At the r²SCAN level, Sn₂CaKO₆ (space group Cmmm) (constrained to the KCaNb₂O₆ lattice) shows an average nearest-neighbor distance ⟨dNN⟩ of 2.125 Å and a Sn-site bond length averaged over the 6 nearest neighbours of 2.016 Å.
According to CAM-B3LYP, ordered CuAl₀.₅In₀.₅O₂ (space group R3̄m) has a frequency of the lowest Γ-point optical mode (negative values denote imaginary frequencies) of 29.74 cm⁻¹.